Computed values

RbNaMgO2 (C2/c) | PBEsol | Debye temperature derived from elastic moduli: 282.9 K